Calculated properties

- HfV2NiSi2 in R-3m, on the lattice of TiV2NiSi2: r2SCAN meta-GGA DOS near E_F (about ±0.2 eV) 0.767 states/eV per atom